First-principles data

crystal	symmetry	system	functional	result
SnSi4C5	I-4m2	[100]–[001] shear strain: +3.6%	DFT-HSE06	calculated E_gap 1.87 eV
Bi3Lu4P	Pm-3m	-	DFT-PBE	calculated E_gap 0.00 eV
PbCd2Te3	Imm2	-	DFT-PBEsol	volume 37.7 Å^3/atom
CaBaSi4	P2/m	+1% [010] uniaxial strain	DFT-PBE	DOS near E_F (about ±0.2 eV) 0.202 states/eV per atom; elastic strain energy 0.675 meV/atom; uniaxial stress σ (positive in tension) 0.860 GPa